First-principles data

Within r²SCAN+rVV10 on rev-vdW-DF2 geometries, an ordered monolayer of the phosphonic acid C2H7O3P (R-PO(OH)2 → RPO3H* + ½ H2, R = ethyl) on bare Mo(110) (4.77 molecules per nm², 1 per cell) (remark: this kind of calculation missed its lab check; such changes were mostly too negative) is found to have a work function shift ΔΦ on coating of -2.83 eV.
Within scalar-relativistic CCSD(T), an isolated pair of neutral C and Hf atoms (lowest electronic state found, head-on collision, by centre-of-mass energy) (remark: not checked against measurements) is found to have a classical turning point at 300 eV of 0.635 Å, a classical turning point at 1000 eV of 0.4351 Å and a classical turning point at 3000 eV of 0.2884 Å.